| crystal | space group | functional | result |
|---|---|---|---|
| AlBGaSb3 | Imm2, #44 | PET-MAD-S 1.6 (machine-learned potential) | Voigt–Reuss–Hill shear modulus 38.36 GPa; Young's modulus (Voigt–Reuss–Hill average) 95.74 GPa; Poisson's ratio from the Hill-averaged bulk and shear moduli 0.248; calculated Vickers hardness (empirical relation) 5.792 GPa; aggregate compressional wave velocity VP 4.691 km s⁻¹; shear sound speed (polycrystalline) 2.716 km s⁻¹ |
| AuCdCsTe2 | Cmme, #67 | MACE-MPA-0 (machine-learned potential) | Voigt–Reuss–Hill shear modulus 5.39 GPa; Young's modulus (Voigt–Reuss–Hill average) 14.51 GPa; Poisson's ratio from the Hill-averaged bulk and shear moduli 0.345; aggregate compressional wave velocity VP 1.957 km s⁻¹; shear sound speed (polycrystalline) 0.952 km s⁻¹; ΘD (elastic) 93.97 K |